Q: What does MACE-MPA-0 (machine-learned potential) give for Zr$_3$IrAu$_2$Zn$_3$ [P$\bar{6}$2m]?
A: The heat of formation is -0.50 eV per atom.

Q: What does PBEsol give for BaTa$_2$O$_6$ [P$\bar{3}$1m]?
A: The heat of formation is -3.06 eV per atom.

Q: What does HSE06 give for Ru2PtAl3 [Cmmm] (remark: doubtful: it includes the strain energy of another functional's geometry)?
A: The heat of formation is -1.10 eV per atom.

Task: estimate the revTPSS result for Hf$_2$ZrVN$_2$ [Pm] (remark: doubtful: it includes the strain energy of another functional's geometry).
Answer: heat of formation -1.18 eV per atom

Task: estimate the PBEsol result for CdPb$_2$Sn$_2$Te$_5$ [Imm2].
Answer: heat of formation -0.31 eV per atom

Q: What does HSE06 give for Ra$_2$Mg$_4$Se$_3$S$_3$ [C2]?
A: The heat of formation is -1.70 eV per atom.

Q: What does HSE06 give for NiAl$_4$Si [P4/mmm]?
A: The heat of formation is -0.27 eV per atom.

Task: estimate the HSE06 result for Cu$_2$IrGa [P4/mmm].
Answer: heat of formation -0.26 eV per atom

Task: estimate the HSE06 result for TiAl$_2$Si [Cmcm].
Answer: heat of formation -0.30 eV per atom

Q: What does PBEsol give for SrCaSi [P4$_2$/mmc]?
A: The heat of formation is -0.38 eV per atom.

Task: estimate the HSE06 result for Pd$_7$Ni [Fm$\bar{3}$m].
Answer: heat of formation -0.07 eV per atom

Task: estimate the r2SCAN+rVV10 result for ScTiCo$_4$ [F$\bar{4}$3m].
Answer: heat of formation -0.14 eV per atom

Q: What does BLYP give for BaN$_2$ [C2/c]?
A: The heat of formation is -0.54 eV per atom.
Experimentally, it has a formation enthalpy of -0.593 eV/atom (298 K).

Q: What does WC give for Sr4As [Pm-3m]?
A: The heat of formation is -0.47 eV per atom.

Task: estimate the LDA result for In2GeI4 [C2/m] (remark: doubtful: it includes the strain energy of another functional's geometry).
Answer: heat of formation -0.64 eV per atom

Task: estimate the MS-B86bl result for BaSrIn [F$\bar{4}$3m].
Answer: heat of formation -0.23 eV per atom

Task: estimate the RPA@PBEsol result for WMn$_2$Ga [Fm$\bar{3}$m] (remark: doubtful: it includes the strain energy of another functional's geometry).
Answer: heat of formation -0.02 eV per atom

Task: estimate the vdW-DF-C09 result for ZnLaPtAu [R3m] (remark: doubtful: it includes the strain energy of another functional's geometry).
Answer: heat of formation -0.74 eV per atom

Task: estimate the r2SCAN result for Ba3RaPd2O6 [C2].
Answer: heat of formation -2.16 eV per atom

Task: estimate the SevenNet-0 (machine-learned potential) result for HfZrMoGa [P4mm].
Answer: heat of formation -0.34 eV per atom

Task: estimate the SCAN result for Mg3Y3PdSi2 [P-62m] (remark: doubtful: it includes the strain energy of another functional's geometry).
Answer: heat of formation -0.78 eV per atom

Q: What does MS1 give for ScAu$_5$ [F$\bar{4}$3m]?
A: The heat of formation is -0.39 eV per atom.

Q: What does HSE06+D3(BJ) give for SbS2 [C2/m]?
A: The heat of formation is -0.33 eV per atom.

Q: What does PET-OMat-S (machine-learned potential) give for TaW$_2$Ge$_6$ [C222]?
A: The heat of formation is 0.03 eV per atom.